r2SCAN run on Mo2GeB (space group P63/mmc) finished: mean Bader charge (Mo) = 0.74 e, mean Bader charge (Ge) = -0.46 e, mean Bader charge (B) = -1.01 e
r²SCAN+rVV10 run on Ga2SnBi2 (space group I4/mmm) finished: electrons per atom (filled shells, Sn 5p) = 2.3, band centre from the Fermi level (filled shells, Sn 5p) = -3.16 eV, electrons per atom (filled shells, Bi 6s) = 1.8, band centre from the Fermi level (filled shells, Bi 6s) = -10.70 eV, electrons per atom (filled shells, Bi 6p) = 2.9, band centre from the Fermi level (filled shells, Bi 6p) = -2.99 eV
r²SCAN+rVV10 run on K3Bi2PuSe6 (space group C2/m) finished: other spins edge below the valence band top = 0.92 eV, other spins edge above the conduction band bottom = 0.44 eV
r2SCAN run on Ni2RhPt (space group I4/mmm) finished: states at Fermi level with spin-orbit coupling = 1.19 per eV per atom, cohesive energy with spin-orbit coupling = 4.94 eV/atom
HSE06 run on KCu2OsBr8 (space group P-1) finished: theoretical least direct gap = 0.88 eV
r2SCAN run on Mg3Zn3Ga8 (space group Immm) finished: permittivity at 633 nm (ε1) = -23, permittivity at 633 nm (ε2) = 40
r2SCAN run on La4Ni5Cu2 (space group P2/m) finished: volume = 20 Å³/atom
r²SCAN+U run on Ba3Mn2O8 (space group R-3m) finished: bulk modulus = 79 GPa
HSE06 run on Na2PmErTe4 (space group P2/m) (remark: 4f levels left out) finished: theoretical least direct gap = 1.73 eV, theoretical band gap with spin-orbit coupling = 1.43 eV, theoretical least direct gap with spin-orbit coupling = 1.43 eV
r²SCAN+U run on Ca3Mn2Si3O12 (space group I41/a) finished: electron mass (in the ab plane) = 15 m_e, electron mass (along c) = 48 m_e
r2SCAN run on Ca2SnN2 (space group Cmce) finished: mean Bader basin volume (Ca) = 12.7 Å³, mean Bader basin volume (Sn) = 23.6 Å³, mean Bader basin volume (N) = 18.3 Å³
r2SCAN run on Ta2RuPt (space group I4/mmm) finished: wavelength (dip in reflectance) = 740 nm, reflectance (dip in reflectance) = 47 %
r2SCAN run on BiNpPuO2 (space group Cmcm) finished: nearest neighbours (Np–O) = 2.33 Å, nearest neighbours (Pu–O) = 2.33 Å, nearest neighbours (Bi–Pu) = 3.51 Å
r2SCAN run on Zr2Ni2SnSb (space group I-42d) finished: electrons per atom (filled shells, Sn 5p) = 3.2, band centre from the Fermi level (filled shells, Sn 5p) = -3.59 eV, electrons per atom (filled shells, Sb 5s) = 1.5, band centre from the Fermi level (filled shells, Sb 5s) = -11.21 eV, electrons per atom (filled shells, Sb 5p) = 3.7, band centre from the Fermi level (filled shells, Sb 5p) = -4.58 eV
HSE06 run on Ni2Rh6Zn (space group C2/c) finished: theoretical band gap = 0.0 eV
r²SCAN+rVV10 run on YSbSe (space group I4/mmm) finished: formation energy = -1.5 eV/atom